First-principles data

Task: estimate the r²SCAN+rVV10 result for Er-substituted polar orthorhombic Hf0.5Zr0.5O2 with Er on 12.5% of cation sites and 3.12% of the O sites vacant to compensate it (stress-free, one quasi-random Hf14Zr14Er4O62 cell).
Answer: orientationally averaged static dielectric constant, clamped cell 24.1, low-frequency dielectric constant along [100], the long axis, at constant strain 20.3, clamped static relative permittivity along b 24.0 and εcc(0) at fixed strain, c being the polar axis 28.0

Q: What does ωB97M-V/SMD//B3LYP-D4 give for aqueous-phase H2PO4⁻ attack cleaving the B–O linkage of a B(OH)2-OSi(OH)3 cluster representing borosilicate glass (3 further explicit waters, etchant at 1 mol/L, an alternative to the lowest path found, associative path) (remark: this method missed its lab check)?
A: The Gibbs free energy of activation ΔG‡ at 25 °C for the greatest climb from the reactants or any previously reached minimum is 43.1 kJ mol⁻¹.

Task: estimate the r²SCAN+rVV10 result for tricarbonyl(trimethylenemethane)ruthenium adsorbed on a full inhibitor layer of acetic acid (bound by AcOH + OH* → C2H3O2* + H2O; 4.1 per nm²), less one molecule per cell, on amorphous MoO3 with 4.1 OH/nm² (model of the native oxide on Mo) (1.46 nm² cell) (remark: not checked against measurements; a structure isn't fully relaxed; one patch of a glass that a learned potential made; the reference layer relaxed to a lower form).
Answer: molecular adsorption energy, E(surface + molecule) − E(surface) − E(molecule) -0.57 eV

Task: estimate the PW6B95-D3(BJ)//ωB97X-D3(BJ) result for the reactant complex of the gas-phase protolysis ZrF4 + HCOOH → Zr(HCOO)F3 + HF (singlet) (remark: not checked against measurements).
Answer: H(298 K) − ΣH(free reactants, 298 K) -85.3 kJ mol⁻¹

Task: estimate the ωB97M-V//ωB97X-D3(BJ) result for the gas-phase dissociation SnMeF⁻ → SnF + CH3⁻ (remark: not checked against measurements).
Answer: dissociation energy at 0 K 3.25 eV

Task: estimate the scalar-relativistic r²SCAN result for an isolated pair of neutral Li and Zn atoms (lowest electronic state found, relative to the separate atoms) (remark: not checked against measurements).
Answer: V(r = 0.7 Å) 72.05 eV, V(r = 0.8 Å) 44.30 eV, V(r = 0.9 Å) 28.34 eV, V(r = 1 Å) 18.95 eV, V(r = 1.1 Å) 13.17 eV and V(r = 1.2 Å) 9.419 eV

Q: What does HSE06//r²SCAN+rVV10 give for the removal of one surface atom as H2O(g) on otherwise bare anatase TiO2(101) slab carrying 1.7 adsorbed HCl per nm² (1.16 nm² cell) (remark: not checked against measurements; an upper bound)?
A: The energy of removal at the most favourable site found, using surface ligands where any are needed is 1.90 eV.

Task: estimate the r²SCAN+rVV10 result for t-Hf0.5Zr0.5O2 (P42/nmc) (clamped to the polar phase's (111) plane at -1% biaxial strain, in its own lowest orientation, one quasi-random Hf16Zr16O64 cell) (remark: this method missed its lab check).
Answer: energy referenced to the polar Pca21 film 49.9 meV per formula unit

Task: estimate the r²SCAN-D4//ωB97X-D3(BJ) result for gaseous Ti(NH2)4 (name: tetraamidotitanium) (remark: not checked against measurements).
Answer: vertical ionization potential 8.33 eV, adiabatic ionization potential 7.77 eV, adiabatic electron affinity -0.14 eV and VDE (anion) 0.36 eV

Task: estimate the ωB97X-D3(BJ) result for gaseous Rh(acac)(cod)⁻ (doublet, anion of: (acetylacetonato)(1,5-cyclooctadiene)rhodium) (remark: the ion is at best metastable).
Answer: zero-point vibrational energy (ZPVE) 7.988 eV

Task: estimate the r2SCAN result for antipolar orthorhombic (Pbca) ZrO2 with Gd on 6.25% of the cation sites and compensating vacancies on 1.56% of the O sites (clamped to the polar phase's (111) plane at +3% biaxial strain, in its own lowest orientation, one quasi-random Zr30Gd2O63 cell) (remark: not checked against measurements).
Answer: relative energy ΔE (vs. monoclinic film) 33.1 meV per formula unit

Task: estimate the r²SCAN+rVV10//rev-vdW-DF2 result for the reaction N2* → 2 N* on Mo(111) (remark: the same calculation in rev-vdW-DF2 missed its lab check).
Answer: intrinsic activation energy of the surface step, from the adsorbed reactant 0.21 eV and transition-state energy referenced to the vapor-phase reactant -1.34 eV